First-principles data

r2SCAN+U gives cubic Cu₆CrO₈ in Fm3̄m, no. 225 an energy of formation of -0.95 eV per atom.
r2SCAN meta-GGA gives tetragonal Ta₂W in I4/mmm, no. 139 an energy of formation of -0.08 eV per atom.
HSE06, intrinsic part, bands filled at 300 K predicts that rhombohedral Ca₂Pd₃Ge in R3̄m, no. 166 has a spin Hall conductivity in HSE06 of -149 ħ/e S/cm and a spin Hall conductivity in HSE06 with the spin along its own flow of 97 ħ/e S/cm.
r2SCAN meta-GGA gives orthorhombic Sc₆Pt₅Ag in Immm, no. 71 a bulk modulus of 139 GPa.